Simulation summary

SevenNet-0 (machine-learned potential) predicts that monoclinic Ba2N2H (C2/c) (+1% biaxial strain in the (001) plane) (remark: without LO-TO splitting) has a highest phonon wavenumber at q = 0 (without LO–TO splitting) of 1330 cm⁻¹.